Computed values

When a (20-1) slab of monoclinic HfTa3N6 [P2_1/m] is calculated with r²SCAN, the WF is 4.00 eV.
As measured, PbBi4Te7 (P-3m1) has a formation enthalpy of -0.193 eV/atom. We ran r2SCAN+rVV10 on trigonal PbBi4Te7 [P-3m1] and found that its enthalpy of formation is -0.31 eV per atom.
We ran r2SCAN+rVV10 on tetragonal Rb2AsCl5 [I4mm] and found that its bulk modulus K is 16 GPa.
We ran r²SCAN on orthorhombic PaMnSi [Pnma] and found that its net magnetization is 0.00 Bohr magnetons per atom.